First-principles data

With vdW-DF-cx, we obtain for MoN2Ti [P-3m1] (remark: doubtful) a N(E) within ~0.2 eV of EF of 0.288 states/eV per atom. With r2SCAN meta-GGA, we obtain for a thin (110)-oriented layer of Ra (t ≈ 11 Å, outermost Ra atoms replaced with Mo) a N(E) within ~0.2 eV of EF of 0.687 states/eV per atom, a DOS spin polarization near EF of -76.52 % and a maximum spin magnetic moment on a single atom of 3.944 Bohr magnetons. With r2SCAN meta-GGA, we obtain for the CrMo3N4 (11-20) surface [P-6m2] (slab thickness = 7.0 Å) (remark: doubtful) a N(E) within ~0.2 eV of EF of 0.487 states/eV per atom. With DFT (PBEsol), we obtain for AsNbPTa [Imm2] a N(E) within ~0.2 eV of EF of 0.177 states/eV per atom.